Calculated properties

WC run on zinc-blende SiGe (F-43m), Se substituting for Ge, 1 in 27 (remark: doubtful: it includes the strain energy of another functional's geometry) finished: substitution energy = 1.06 eV
r²SCAN+SOC run on CaYPd5Si2 (P4/mmm), lanthanum at the yttrium position, sublattice concentration 1/4 (remark: doubtful: it includes the strain energy of another functional's geometry) finished: substitution energy = 0.22 eV
vdW-DF-cx run on Sc2Ir (Fd-3m), Ru substituting for Ir, 1 in 8 (remark: doubtful: it includes the strain energy of another functional's geometry) finished: substitution energy = 1.08 eV
DFT (r2SCAN) run on WCrO4 (Cmmm), antimony at the tungsten position, sublattice concentration 1/4 (remark: not the ground state; doubtful: the cells may differ in a second way, such as a distortion that only some of them made, so their differences needn't come from the stated change) finished: substitution energy = 2.06 eV
DFT-PBEsol run on YPt2Cu (P4/mmm), silver at the platinum position, sublattice concentration 1/16 (remark: doubtful) finished: substitution energy = 1.67 eV
r²SCAN+rVV10 run on WMo2CrN4 (P-6m2), O substituting for N (next to 3 Mo and 3 W), 1 in 16 finished: substitution energy = -0.39 eV
DFT-PBEsol run on Mg3ZrCu8 (P3m1), zinc at the copper position (site 1 of 4), sublattice concentration 1/24 finished: substitution energy = -0.26 eV
DFT (r2SCAN) run on kesterite-type Cu2ZnSnSe4, rhodium at the copper position (site 2 of 2), sublattice concentration 1/10 (remark: doubtful) finished: substitution energy = 1.59 eV